* CuTeSe (space group P213, No. 198), (110) surface, 8.9 Å thick: PBEsol mean distance to the nearest neighbour 2.481 Å, distance between the film's outermost nuclei 8.817 Å, shortest distance between two atoms 2.358 Å
* CaY2Ag6 (space group P6/mmm, No. 191), (10-10) surface, 7.0 Å thick: r2SCAN mean distance to the nearest neighbour 2.876 Å, distance between the film's outermost nuclei 4.971 Å, shortest distance between two atoms 2.776 Å
* ZnInNO (space group Pca21, No. 29), (100) surface, 14.7 Å thick: HSE06 mean distance to the nearest neighbour 1.988 Å, distance between the film's outermost nuclei 12.86 Å, shortest distance between two atoms 1.873 Å
* Ga5PAs4 (space group I-4m2), (100) surface, 7.9 Å film: HSE06 mean distance to the nearest neighbour 2.411 Å, distance between the film's outermost nuclei 6.614 Å, shortest distance between two atoms 2.334 Å
* MnP-type IrSi, (010) surface, 8.1 Å thick: r2SCAN mean distance to the nearest neighbour 2.345 Å, distance between the film's outermost nuclei 6.384 Å, shortest distance between two atoms 2.306 Å
* Cd4HgSe2Te3 (space group R3m, No. 160), (010) surface, 9.0 Å thick: HSE06 mean distance to the nearest neighbour 2.686 Å, distance between the film's outermost nuclei 7.615 Å, shortest distance between two atoms 2.597 Å
* CoAs2O6 (space group P-31m), (11-20) surface, 4.8 Å film: HSE06 (remark: not the ground state) mean distance to the nearest neighbour 1.755 Å, distance between the film's outermost nuclei 4.214 Å, shortest distance between two atoms 1.670 Å
* BaIrRhCu (space group R3m, No. 160), (11-20) surface, 8.7 Å thick: PBEsol mean distance to the nearest neighbour 2.590 Å, distance between the film's outermost nuclei 6.572 Å, shortest distance between two atoms 2.413 Å
* VMo5 (space group Cmmm, No. 65), (100) surface, 6.6 Å thick: r2SCAN mean distance to the nearest neighbour 2.635 Å, distance between the film's outermost nuclei 4.330 Å, shortest distance between two atoms 2.605 Å
* Rb2CdSnCl6 (space group R-3, No. 148), (10-10) surface, 8.7 Å thick: r2SCAN mean distance to the nearest neighbour 2.660 Å, distance between the film's outermost nuclei 8.355 Å, shortest distance between two atoms 2.419 Å
* Mg2GaAl2 (space group P2/m, No. 10), (001) surface, 6.9 Å thick: PBEsol mean distance to the nearest neighbour 2.776 Å, distance between the film's outermost nuclei 5.369 Å, shortest distance between two atoms 2.685 Å
* TiNb2Cu (space group P4mm), (110) surface, 4.6 Å film: r2SCAN mean distance to the nearest neighbour 2.585 Å, distance between the film's outermost nuclei 2.260 Å, shortest distance between two atoms 2.566 Å